Within optB88-vdW, a (010)-oriented surface of LaCO [C2/m, #12] (5.9 Å film) is found to have a calculated band gap of 2.81 eV. Within r2SCAN+rVV10, a (001)-oriented surface of Sc₂NO [C2/c, #15] (11.1 Å film) is found to have a calculated band gap of 0.00 eV.